First-principles data

(2×1)-reconstructed Si0.5Ge0.5(100) surface with each dimer atom terminated by one fluorine atom, etch step F2(g) → F (on a further Si) + F (on the site's own Si), with the surface's Ge-Si and Si-Ge parted (the first reaction of F2 near the Si-Si back bond of (*Ge)(*Si)SiF2; once the site has reacted with 1 F2), at a site with one Si that starts bonded to F at 1.59, F at 1.59, Si at 2.34 and Ge at 2.38 Å, 1.22 nm² cell by r²SCAN+rVV10 (remark: one random arrangement of the alloy; the saddle may be that of another motion) => scissile F–F bond length in the transition-state geometry 1.42 Å